Simulation summary

r2SCAN+rVV10 run on Y3Se2 (No. 166) finished: Y 4d PDOS at E_F (states/eV/Y atom) = 0.67, Se 4p PDOS at E_F (states/eV/Se atom) = 0.062
r2SCAN+rVV10 run on LiSn(NH2)3 (P21/c) finished: m_dh* = 7.8 m_0, hole effective density of states (Nv) at room temperature = 5.4e+20 cm⁻³, VB1–VB2 splitting = 0.00 eV
r2SCAN meta-GGA run on Ga7Pd5Ca (No. 44) finished: resistivity × MFP, worst axis = 24.3 ×10⁻¹⁶ Ω m²
r2SCAN+rVV10 run on HfRb2CsBr8 (No. 10) finished: interband ε_2 at 0.5 eV = 0.00, interband ε_2 at 0.75 eV = 0.00, interband ε_2 at 1 eV = 0.00, interband ε_2 at 1.25 eV = 0.00, interband ε_2 at 1.5 eV = 0.01, interband ε_2 at 2 eV = 0.01